reaction Ir(MeCp)(chd)* → Ir(cyclo[CH2CHCHCHCHCH])(MeCp)* + H* on Ir(211) precovered with 1.6 (MeCp) per nm², 1.82 nm² cell, chd: 1,3-cyclohexadiene by RPBE//rev-vdW-DF2 → E_a,app (from the gas-phase reactant) 2.27 eV
RuO4(ads) → RuO3(ads) + O(ads) on RuAl(100) (Al termination, H precoverage 16.7 nm⁻²), 1.07 nm² cell by rev-vdW-DF2 (remark: this method missed its lab check on clean surfaces' barriers; the saddle has no imaginary mode on a rigid slab; the surface itself rearranges; the layer rearranges into a higher form than its reference, and a lower one may exist) → E_a,app (from the gas-phase reactant) -6.40 eV, TS energy shift, covered minus clean surface, gas-referenced 0.73 eV
hydrogen loss from adsorbed Si3H8 (Si3H8* → SiH3SiH2SiH2* + H*) on the Si-terminated C54-TiSi2(111) slab carrying 4.4 preadsorbed CH3CH(CH3)O/nm², 1.36 nm² cell by optB88-vdW//rev-vdW-DF2 (remark: the same calculation in rev-vdW-DF2 missed its lab check on clean surfaces' barriers; the layer has a lower arrangement that the search missed; the saddle has no imaginary mode on a rigid slab; the surface itself rearranges; counts from the reactant's rearranged layer; the top may be too high, as its layer is in a higher form than the reactant's; the search may have missed a lower arrangement of the layer; the barrier may be too low, as DFT didn't follow the whole path) → E_a,app (from the gas-phase reactant) 1.77 eV
SiCl4* → SiCl3* + Cl* over Si-terminated NiSi2(111) in the presence of 1.7 PF3 per nm², 1.15 nm² cell by RPBE//rev-vdW-DF2 (remark: any barrier to entering the layer is left out; only an estimate, as no saddle converged) → E_a,app (from the gas-phase reactant) 1.11 eV
elementary step CH3CH(CH3)OH* → CH3CH(CH3)O* + H* on EtCp-covered Rh(111) (1.9 EtCp nm⁻²), 1.57 nm² cell by rev-vdW-DF2 (remark: this method missed its lab check on clean surfaces' barriers; any barrier to entering the layer is left out) → E_a,app (from the gas-phase reactant) -0.06 eV
dissociation of adsorbed CH3OH into adsorbed CH3O and H on Ru(10-15) with 1.8 preadsorbed Cp ligands per nm², 1.69 nm² cell by rev-vdW-DF2 (remark: this method missed its lab check on clean surfaces' barriers; any barrier to entering the layer is left out) → E_a,app (from the gas-phase reactant) -0.25 eV
the reaction Mo((CH3)3CN)2(N(CH3)2)2* → Mo((CH3)3CN)2(N(CH3)2)* + N(CH3)2* on Mo(321) precovered with 1.8 (CH3)3CN per nm², 1.67 nm² cell by r2SCAN+rVV10//rev-vdW-DF2 (remark: the same calculation in rev-vdW-DF2 missed its lab check on clean surfaces' barriers) → E_a,app (from the gas-phase reactant) -4.03 eV, TS energy shift, covered minus clean surface, gas-referenced 1.15 eV
TaF5(ads) → TaF4(ads) + F(ads) on TaSi2(10-12) (Si termination, Ta precoverage 17.7 nm⁻²), 1.53 nm² cell by optB88-vdW//rev-vdW-DF2 (remark: the same calculation in rev-vdW-DF2 missed its lab check on clean surfaces' barriers; the layer has a lower arrangement that the search missed; the surface itself rearranges; a lower path, on which other bonds change too, may exist) → E_a,app (from the gas-phase reactant) -4.31 eV, TS energy shift, covered minus clean surface, gas-referenced -3.91 eV
the reaction CH3CHCH2* → CH2CHCH2* + H* on Ni-terminated δ-Ni2Si(100) (axes b < a < c) precovered with 13.4 Si per nm², 1.05 nm² cell by RPBE//rev-vdW-DF2 (remark: the barrier may be too high, as the path starts above the reactants' lowest state; the surface itself rearranges) → E_a,app (from the gas-phase reactant) 0.38 eV, TS energy shift, covered minus clean surface, gas-referenced 0.18 eV
reaction Ni(dmap)2* → Ni(CH3N(CH3)CH2C(CH3)O)(dmap)* + H* on Al/Ni-terminated NiAl(110) precovered with 1.8 CH3CH(CH2)CH3 per nm², 1.64 nm² cell, dmap: 1-dimethylamino-2-propoxide by optB88-vdW//rev-vdW-DF2 (remark: the same calculation in rev-vdW-DF2 missed its lab check on clean surfaces' barriers; the barrier may be far too high, as the path may not begin at the reactant's lowest pose; any barrier to entering the layer is left out) → E_a,app (from the gas-phase reactant) -1.02 eV
reaction Co(CH2CHCH2)(CO)3* → Co(CH2CHCH2)(CO)2* + CO* on Co/Si-terminated CoSi(100) precovered with 6.4 Cl per nm², 1.56 nm² cell by rev-vdW-DF2 (remark: this method missed its lab check on clean surfaces' barriers; the barrier may be too high, as the path starts above the reactants' lowest state; the saddle has no imaginary mode on a rigid slab; the surface itself rearranges; the layer rearranges into a higher form than its reference, and a lower one may exist) → E_a,app (from the gas-phase reactant) 0.41 eV
Si2Cl6(ads) → SiCl2SiCl3(ads) + Cl(ads) on CoSi2(111) (Si termination, Co precoverage 5.4 nm⁻²), 1.12 nm² cell by RPBE//rev-vdW-DF2 (remark: the saddle is mainly another motion than the bond's breaking) → E_a,app (from the gas-phase reactant) 0.57 eV
reaction Al(CH3CH(CH2)CH3)2(MeCp)* → Al(CH3CH(CH2)CH3)2* + (MeCp)* on Al-terminated D023-ZrAl3(110) by RPBE//rev-vdW-DF2 (remark: the top lies below the separated reactants or products) → E_a,app (from the gas-phase reactant) 0.38 eV
reaction Ni(Me-amd)2* → Ni(Me-amd)* + Me-amd* on Ni/Si-terminated NiSi(111) precovered with 2.6 Si per nm², 1.54 nm² cell, Me-amd: N,N'-dimethylacetamidinate by RPBE//rev-vdW-DF2 → E_a,app (from the gas-phase reactant) -2.19 eV, TS energy shift, covered minus clean surface, gas-referenced 0.02 eV
the reaction MoOCl4* → MoOCl3* + Cl* on Si-terminated tetragonal MoSi2(112) precovered with 6.5 CH3 per nm², 1.24 nm² cell by RPBE//rev-vdW-DF2 (remark: the layer has a lower arrangement that the search missed; the barrier may be too high, as the path starts above the reactants' lowest state; the surface itself rearranges; the layer rearranges into a higher form than its reference, and a lower one may exist; may include a further rebuilding of the surface; any barrier to entering the layer is left out) → E_a,app (from the gas-phase reactant) 2.33 eV